First-principles data

- the reaction CH3O* → HCHO* + H* on Si-terminated MnP-type RhSi(011) (axes b < a < c): optB88-vdW//rev-vdW-DF2 (remark: not checked against measurements) reaction energy for separately adsorbed reactants and products 0.64 eV
- wurtzite AlN with Be on 12.5% of the cation sites and Ge on 12.5% of the cation sites, stress-free, one quasi-random Al36Be6Ge6N48 cell: r2SCAN+rVV10 average effective coordination number of Al 3.9, average length of bonds to Al 1.882 Å, average effective coordination number of Ge 4.0, average length of bonds to Ge 1.865 Å, average effective coordination number of Be 3.9, average length of bonds to Be 1.811 Å
- AlN(10-10), with one NH2 on each top Al and one H on each top N, band of the Al-N stretch of NH2 bonded to Al (mixed with the motion of the slab's own bonds; one mode per cell) at the reacting site after the step N-H* + HfCl4 → N-HfCl3* + HCl, 0.9 nm² cell: HSE06-D3(BJ) (remark: the product may have lower forms) bond length averaged over the stretching bonds 1.816 Å
- (101) face of alpha-cristobalite SiO2 carrying 4.9 hydroxyls per square nanometre as single silanols, C atom (in C5H15N2Si; bonded to 3 H and N; one of 4 alike) of the adsorbed product of the step O-H* + SiMe2(NMe2)2 → O-SiMe(NMe2)2* + CH4, adsorption density 0.61 nm⁻²: HSE06 ΔSCF on r2SCAN+rVV10 geometries (remark: its lab check passed, but had no case like this; the product may have lower forms) C 1s XPS peak position on a binding-energy scale zeroed at the adsorbate-free surface's vacuum level and calibrated with one measured line 291.12 eV
- the aqueous cleavage of the Sn-O bond of Sn(OH)3-OGa(OH)2(H2O) (a cluster model of an oxide of In, Ga, Zn or Sn, such as IGZO or ITO) by HF2⁻, 3 further explicit waters, etchant at 1 mol/L, a path on which the metal first binds the new group: ωB97M-V/C-PCM//B3LYP-D4 (remark: this method missed its lab check; includes the metal's uptake of water; the metal may hold too few waters; forms with a further bridge, which can be much lower, were left out) Gibbs free energy of the reactant complex relative to the separated reactants at 25 °C -71.6 kJ/mol, ΔG of TS1 for Sn-F bond formation at 25 °C with respect to the separate reactants -20.0 kJ/mol, intermediate free energy referenced to the free reactants (bond not yet broken, entering group other than water bonded to the metal, 25 °C) -103.4 kJ/mol, Gibbs free energy change ΔG on going from the separated reactants to the second TS (Sn–O scission) at 25 °C -59.5 kJ/mol, product-complex free energy at 25 °C, referenced to the free reactants -111.3 kJ/mol
- isolated neutral Al–Ba atom pair, lowest-energy state found, with respect to the isolated atoms: scalar-relativistic CCSD(T) (remark: not checked against measurements; less sure, as one determinant describes the pair poorly) energy relative to the separated atoms at R = 0.45 Å 1785.5 eV
- N replacing O, with added H, close to the interface of the a-SiO2/a-InGaZnO4 heterostructure, model no. 2, at a depth of 1.8 Å in amorphous SiO2 from interface 1: HISS (remark: one site in one model; a metastable level in HSE06; the passivant doesn't stay bonded at the defect; the same calculation in HSE06 missed its lab check) Et − Ev (+2/+1), a-InGaZnO4 1.42 eV, Et − Ev (+1/0), a-InGaZnO4 1.07 eV
- the reaction Ni(iPr-dad)* → Ni(CH3CH(CH3)NCHCHNC(CH3)CH3)* + H* on Al/Ni-terminated NiAl(110), iPr-dad: 1,4-diisopropyl-1,4-diazabutadiene: rev-vdW-DF2 (remark: this method missed its lab check) barrier height from the adsorbed reactant to the transition state 0.81 eV
- porous carbon-doped oxide (SiCOH) with a methyl-to-silicon ratio of 2:3 (Si27C18O45H54 supercell), reaction Si-O + NH3 → Si-NH2 + H-O of one molecule with one Si-O bond, in the pre-reaction complex at one 1.64 Å bond selected for its low-energy transition state, attacked Si coordinated to 3 O and 1 C, leaving O to 2 Si at 128° to that bond: r2SCAN+rVV10 (remark: the glass is a bond-switching model) Si(attacked)–O(leaving) distance 1.66 Å, d(Si–N) between the attacked atom and the N from the molecule 3.84 Å, distance between the N of the molecule and the transferred H 1.02 Å, distance d(O–H) between the leaving and transferred atoms 3.48 Å
- pristine W(110) compared with an amorphous Si3N4 surface carrying 4.3 NH2 and 4.3 NH groups per nm², initial uptake of tetrakis(dimethylamido)hafnium after the inhibitor bis(dimethylamino)dimethylsilane (100 Pa; a layer with a one-molecule gap in each cell wherever it stays), gas-phase precursor at a pressure of 10 Pa: transition-state theory on rev-vdW-DF2//r2SCAN+rVV10 (no better than guessing on published processes) (remark: this method missed its lab check on sticking probabilities; first steps on ideal surfaces, not a film's selectivity; one patch of a glass that a learned potential made; the slab has a lower form; this approach missed its lab check on selectivity; uptake on W(110) may be too high) decadic logarithm of the uptake rate ratio r(W(110))/r(Si3N4) at 150 °C 3.5, decadic logarithm of the uptake rate ratio r(W(110))/r(Si3N4) at 250 °C 4.9, decadic logarithm of the uptake rate ratio r(W(110))/r(Si3N4) at 350 °C 5.8
- S_O at the 180° (21-30) domain wall in wurtzite ZnO, IDB* structure, kink-kink separation 2.5 cells, kink-mediated wall motion using the existing kinks, defect charge state q = 0, areal density 1/(89 Å²) on the wall: r2SCAN on r2SCAN+rVV10 geometries (remark: not checked against measurements) Eb to the domain wall (positive if attractive) 0.016 eV, magnitude of the defect energy difference between the two domains 0.000 eV
- the reaction Hdmap* → dmap* + H* on Cu(111), Hdmap: 1-dimethylamino-2-propanol, dmap: 1-dimethylamino-2-propoxide: rev-vdW-DF2 (remark: this method missed its lab check) barrier height from the adsorbed reactant to the transition state 0.98 eV, transition-state energy relative to the gas-phase reactant 0.20 eV
- dimolybdenum nitride (space group I41/amd), freestanding [110]-oriented nanowire, 0.55 nm in diameter,, modeled as a periodic Mo8N4 cell of 12 atoms: r2SCAN meta-GGA (remark: partly reconstructed from the ideal cut; magnetic here, unlike the bulk, perhaps spuriously; functionals differ widely on its moments; its moments gain little, and may vanish with more k-points) Fermi-level density of states D(EF) after broadening (EF lying in the energy gap) 0.104 states/(eV atom)
- bond-breaking step H2O* → OH* + H* on oxygen-precovered ruthenium (0001), 11.8 O nm⁻², slab area 1.02 × 10⁻¹⁴ cm² per cell: RPBE//rev-vdW-DF2 reverse reaction barrier with respect to separately adsorbed products 0.48 eV, transition-state energy relative to the gas-phase reactant 0.96 eV, transition-state destabilization relative to the clean surface, both energies referenced to the gas (positive = less stable) 0.24 eV
- amorphous In-Ga-Zn-O (In:Ga:Zn = 1:2:1), Ga atom (bonded to 5 O; 3.17 Å from the defect) at interstitial H (charge +1; as a hydroxyl; nearest metals Ga at 2.4 Å, Ga at 2.4 Å, Ga at 2.7 Å, Ga at 2.8 Å and Ga at 3.2 Å): r2SCAN meta-GGA (remark: not checked against measurements; a learned potential made the glass; includes a lasting rearrangement of the glass; without the cell's charged background, about 0.2 eV higher per unit of positive charge; with the core hole its sign may differ) Ga 1s BE shift (initial state only) vs. mean Ga BE of the defect-free film 0.17 eV, initial-state gallium 1s core-electron binding energy minus that of the same atom without the defect 0.37 eV
- KTaO3 with the perovskite structure, stress-free, space group Pm-3m, pseudocubic axes a ≤ b ≤ c, single domain at 0 K and fixed strain: r2SCAN+rVV10 with PBEsol's Born charges and ε∞ (remark: this method missed its lab check; the soft mode is very sensitive to the pseudopotentials) relative permittivity εr in the c direction from the D–E chord between ±1 MV/cm 136, P_ind along c (E = 1 MV/cm) 11.92 μC/cm2, energy stored per unit volume in a 1 MV/cm field parallel to c 4.73 J/cm³
- nickel disilicide (space group Fm-3m), vacant nickel site (Va(Ni)): LAK + defect scattering theory (remark: not checked against measurements; the real crystal may never be dilute in its defects) residual resistivity per atomic percent in the dilute limit 18.8 μΩ cm per at.%
- wurtzite gallium mononitride, complex of a fluorine interstitial defect and aluminum at the gallium position (F(i)–Al(Ga)), charge -1, atom: N with 3 Ga at 1.91 to 2.01 Å, 1 Al at 1.96 Å and 1 F at 2.36 Å, 2.0 Å from the defect: PBEsol ΔSCF on r2SCAN geometries (remark: such values missed their lab check) N 1s BE shift vs. pristine crystal -0.87 eV
- Sn-Zn-O in the amorphous phase, cation composition Sn:Zn = 1:1: r2SCAN meta-GGA (remark: a learned potential made the glass; not checked against measurements) population of 2-fold O sites as a share of all O 1 %, population of 3-fold O sites as a share of all O 61 %, population of 4-fold O sites as a share of all O 37 %, population of 5-fold O sites as a share of all O 1 %
- perovskite cell of 8 BaTiO3 units with 5 of its titanium atoms replaced by zirconium, one quasi-random atomic arrangement, vanishing stress tensor, symmetry Pm, pseudo-cubic axes a, b, c from shortest to longest: DFT (PBEsol) (remark: the same calculation in PBEsol on the r2SCAN+rVV10 structure missed its lab check; functionals give different space groups) electronic contribution to the permittivity along a 5.35, ion-clamped dielectric constant along b 5.18, high-frequency dielectric constant along c 5.18
- clean RuAl(110) surface, Nb atom (bonded to 5 Cl, and to Al of the surface) of intact adsorbed NbCl5, adsorption density 1.00 nm⁻²: RPBE ΔSCF on r2SCAN+rVV10 geometries (remark: not checked against measurements; at best metastable, as a reacted form is lower; less sure for a transition metal in a compound) Nb 3d5/2 binding energy shift relative to Nb bonded to 5 Cl in gas-phase NbCl5, with the work function of the adsorbate-free surface added -5.08 eV
- h-BN (monolayer, free-standing), defect: C_B: r2SCAN+rVV10 with spin–orbit coupling (remark: such values missed their lab check) ε(1+/0) − Ev 2.47 eV, (+1/0) transition level referenced to vacuum -3.57 eV
- gaseous IrO2(OH), name: hydroxodioxoiridium: binary-encounter-Bethe (BEB) theory on Hartree-Fock orbitals with an ωB97M-V threshold (remark: not checked against measurements; its ionization threshold is unsure; Hartree-Fock's electronic state may differ from DFT's) total EI cross section (100 eV) 8.38 Å², total EI cross section (200 eV) 7.35 Å², total EI cross section (500 eV) 4.68 Å², total EI cross section (1000 eV) 2.93 Å²
- AlSb (space group F-43m), N on Sb's site, neutral: HSE06 (partly with r2SCAN force constants) + T-matrix and Boltzmann transport (remark: the same calculation in r2SCAN missed its lab check) defect concentration for a 10% reduction in lattice thermal conductivity at 300 K 2.6e+18 cm⁻³, defect concentration for a 50% reduction in lattice thermal conductivity at 300 K 5e+19 cm⁻³
- the gas-phase reaction MoOCl4 + HOSiH2OSiH2OH → MoO(OSiH2OSiH2OH)Cl3 + HCl, path: proton relay through the neighboring OH; second reactant: a molecular model of a pair of neighbouring silanols; surface modeled: silica: PBE0-D3(BJ)//ωB97X-D3(BJ) (remark: not checked against measurements; the direct proton transfer may be lower) enthalpy of activation at 298 K (singlet pathway, from separated reactants) -5.6 kJ/mol
- aqueous conversion of [As(H2PO4)(OH)2] (trigonal pyramidal, singlet, ligand bound by 1 phosphoryl O, protonated at phosphoryl O ×2) to [As(H2PO4)(OH)2(H2O)] (seesaw, singlet, ligand bound by 1 phosphoryl O, protonated at phosphoryl O ×2), balanced by liquid water; ligand, in any protonation state: phosphate: LC-ωPBE-D3(BJ)/SMD//B3LYP-D4 with no outer waters (remark: not checked against measurements) standard-state Gibbs free energy change (25 °C) 18.3 kJ/mol
- Al–F bond cleavage in Al(N(CH3)2)2F* to give Al(N(CH3)2)2* and F* on the Al-terminated (110) surface of Al3Ta: rev-vdW-DF2 (remark: this method puts whole depositions too far uphill) reaction energy for separately adsorbed reactants and products 0.77 eV
- gas-phase dissociation MnMe → Mn + CH3: r2SCAN-D4//ωB97X-D3(BJ) (remark: not checked against measurements; a ground state's spin is unsure) dissociation energy at 0 K 1.66 eV
- the reaction CH3N* → CH2N* + H* on Si-terminated NbSi2(10-12): r2SCAN+rVV10//rev-vdW-DF2 (remark: not checked against measurements; the surface itself rearranges) reaction energy for separately adsorbed reactants and products 0.27 eV
- reaction W(Cp)* + O* → W* + cyclo[CH(O)CHCHCHCH]* on W(110): optB88-vdW//rev-vdW-DF2 (remark: the same calculation in rev-vdW-DF2 missed its lab check; the saddle is only one stage's, and another may be higher; the barrier may be too low, as DFT didn't follow the whole path; DFT didn't follow the whole path) Ea relative to separately adsorbed reactants 2.35 eV
- polar o-phase (Pca21) Hf0.5Zr0.5O2 (100) film with 4 layers of metal ions and vacuum on both sides, polar axis: c, ordering: alternate Hf and Zr planes, adsorbates: none: HSE06 on r2SCAN+rVV10 geometries (remark: not checked against measurements; it may have no barrier to the lower form; only metastable) specific surface energy (mean of both faces) 1.41 J m⁻², energy with respect to the bulk monoclinic (P21/c) phase 626.9 meV per cation, vacuum level offset ΔE_vac (positive polar face minus negative polar face) -0.04 eV
- Ti(C2H4)Br3(ads) → TiBr3(ads) + C2H4(ads) on γ-TiAl(110) with Al termination: harmonic transition-state theory on rev-vdW-DF2 (remark: this method missed its lab check on barriers) log10 of the forward rate constant in s⁻¹ at 200 °C 7.5, log10 of the forward rate constant in s⁻¹ at 300 °C 8.5, log10 of the forward rate constant in s⁻¹ at 400 °C 9.2, log₁₀(k_−1/s⁻¹), reverse step, per site with θ = 1 for each reacting adsorbate, T = 300 °C 11.8